{"compound": "Nb₂BaO₆", "space_group": "Pbam, orthorhombic", "method": "r2SCAN meta-GGA", "density [g/cm³]": 5.57, "energy above competing phases [meV/atom]": -51, "cohesive energy [eV/atom]": 6.67, "expt.": "Nb2BaO6 (phase not stated): density 5.44 g/cm³"}
{"compound": "La7Ni8ScO16(O2)8", "space_group": "P1", "method": "r²SCAN+U", "density [g/cm³]": 5.49, "energy above competing phases [meV/atom]": 196}
{"compound": "Zn₂SbI", "space_group": "I-42d, tetragonal", "method": "r²SCAN+rVV10", "density [g/cm³]": 5.18, "energy above competing phases [meV/atom]": 41, "cohesive energy [eV/atom]": 2.12}
{"compound": "Ta₂BaO₆", "space_group": "Pmma, orthorhombic", "method": "r2SCAN meta-GGA", "density [g/cm³]": 7.77, "energy above competing phases [meV/atom]": 24, "cohesive energy [eV/atom]": 7.15, "expt.": "Ta2BaO6 (hexagonal, P6/mmm): density 7.65 g/cm³ (experimental density)"}